DFT results

formula	symmetry	system	theory	remark	result	expt.
CaLi2SiS4	I-42m	-	DFT (r2SCAN)	-	ρ 2.26 g/cm³; formation energy with respect to competing phases 9 meV/atom; cohesive energy per atom 4.24 eV/atom	-
Mn2Fe3Ga3 intermetallic	Pmmm	-	DFT (r2SCAN)	-	maximum local moment m_max 3.15 Bohr magnetons; magnetisation μ_0M 1.52 T; magnitude of the spin polarisation P at the Fermi energy 21 %; energetic preference for ferromagnetism over the lowest-lying alternative ordering 29 meV per magnetic atom	-
magnesium rhodium silicide (Mg2Rh3Si)	Cmmm	-	DFT (r2SCAN)	-	volume per atom 14 Å³ per atom	-
scandium osmium oxide (Sc6OsO12)	R-3	-	DFT (r2SCAN)	-	G-modulus 77 GPa; Young's modulus 203 GPa	-
barium manganese ruthenium oxide (BaMn2Ru4O11)	P63mc	-	DFT (r2SCAN)	-	G-modulus 72 GPa; Young's modulus 188 GPa	-
copper vanadium oxide (Cu2VO5)	P21/c	double counting: following, bands: r2scan, kelvin: 600	r2SCAN+DMFT at 600 K	-	magnetic-ion PDOS normalized to the total DOS at the poorer DMFT gap edge (0 when the gap is absent or determined by a wide band) 0.00 %	-
potassium lithium aluminum hydride (K2LiAlH6)	R-3m	(01-12) slab	DFT (r2SCAN)	-	surface energy γ 0.3 J/m2	-
sodium selenide (Na2Se)	P63/mmc	(0001) slab	DFT (r2SCAN)	-	surface energy γ 0.3 J/m2	-
C6H3O4N2Cl	C2/c	-	diffusion Monte Carlo on cohesion (with LDA's fixed nodes)	-	atomisation energy per atom calculated with diffusion QMC 4.66 eV/atom	-
cubic Li2S(111)	-	-	r2SCAN+rVV10	-	ionisation energy 4.8 eV	-
CaAu3Ga2 intermetallic	Pnma	no spin	DFT (r2SCAN)	-	ρ 10.64 g/cm³; cohesive energy per atom 3.53 eV/atom; N(E_F) 0.352 per eV per atom	-
Pd4Al3Ge	R3	-	r2SCAN, at 300 K with vibrations	-	phonon-corrected volume V at 300 K from the r2SCAN meta-GGA 14.76 Å³ per atom	-
P4O7Se	P-1	-	DD-RSH-CAM with spin-orbit coupling	-	calculated E_g 6.2 eV	-
gallium oxide (Ga2O3)	Cc	-	hybrid DFT (HSE06)	-	calculated E_g 3.9 eV	Ga2O3 (monoclinic, C2/m): band gap = 4.9 eV
In2BaTe2S2	C2	-	r2SCAN+rVV10	-	ΔH_f -1.1 eV/atom	-
LiPtH3	Cmcm	-	DFT (r2SCAN)	-	total magnetic moment per atom 0.0 μB/atom	-
Nb4CoPt3 intermetallic	Pmm2	-	DFT (r2SCAN)	-	volume per atom 16 Å³ per atom	-
erbium nickel silicide (Er3NiSi3)	C2/m	-	DFT (r2SCAN)	-	ΔH_f -0.9 eV/atom	-
ZrCuGa intermetallic	P63/mmc	-	DFT (r2SCAN)	-	ρ 7.55 g/cm³; formation energy with respect to competing phases 25 meV/atom; cohesive energy per atom 4.63 eV/atom; N(E_F) 0.75 per eV per atom	-
barium manganese fluoride (BaMnF5)	P212121	-	r2SCAN+U	the magnetic order is undecided	maximum local moment m_max 3.27 Bohr magnetons; magnetisation μ_0M 0.47 T; energetic preference for ferromagnetism over the lowest-lying alternative ordering 0.0 meV per magnetic atom	-
bismuth indium oxide (BiInO3)	Pnma	-	r2SCAN+rVV10	-	incompressibility 154 GPa	-
gadolinium uranium selenide (GdUSe4)	Imm2	-	DFT (r2SCAN)	-	ρ 7.84 g/cm³; formation energy with respect to competing phases 15 meV/atom; cohesive energy per atom 4.95 eV/atom; N(E_F) 0.42 per eV per atom	-
calcium zinc nitride (Ca2ZnN2)	I4/mmm	-	AFQMC on cohesion (with the RPA's size correction)	-	cohesive energy from auxiliary-field quantum Monte Carlo 3.72 eV/atom; fraction of the cohesive energy due to electron correlation 53 %	-
zirconium zinc oxide (Zr4Zn2O)	Pbam	(111) slab	DFT (r2SCAN)	-	work function 3.5 eV	-
In2GeSe(110)	I-42d	-	DFT (r2SCAN)	-	ionisation energy 5.0 eV	-
CuGeSiP3	Cc	-	DFT (r2SCAN)	-	ρ 3.86 g/cm³; formation energy with respect to competing phases 0 meV/atom; cohesive energy per atom 3.97 eV/atom	-
Zr4Co4Si7	I4/mmm	-	DFT (r2SCAN)	-	ρ 6.33 g/cm³; formation energy with respect to competing phases 10 meV/atom; cohesive energy per atom 5.72 eV/atom; N(E_F) 0.37 per eV per atom	-
iron silicide (Fe13Si3)	Pm-3m	-	DFT (r2SCAN)	-	ρ 7.42 g/cm³; formation energy with respect to competing phases 17 meV/atom; cohesive energy per atom 4.82 eV/atom; N(E_F) 0.71 per eV per atom	-
sodium cerium oxide (Na2CeO3)	C2/c	-	DFT (r2SCAN)	-	G-modulus 37 GPa; Young's modulus 94 GPa	-
C2Cl4F2	P21/c	-	hybrid DFT (HSE06)	-	calculated E_g 6.7 eV	-
BaIn4Se7	Pmn21	(100) surface	DFT (r2SCAN)	-	surface energy γ 0.4 J/m2	-
β-Al12Mg17	-	-	DFT (r2SCAN)	-	ΔH_f 0.0 eV/atom	formation enthalpy = -110 kJ/mol (α-Mn type)